Calculated properties

gaseous GeMeCl2, name: dichloro(methyl)germanium by ωB97M-V//ωB97X-D3(BJ) => Ge 4p character of the excess-electron orbital in the relaxed anion 34 %, Ge 4s character of the excess-electron orbital in the relaxed anion 23 %, Cl 3p character of the excess-electron orbital in the relaxed anion 21 %, C 2p character of the excess-electron orbital in the relaxed anion 14 %, r$_{rms}$ (added-electron orbital, anion at its optimized geometry) 2.0 Å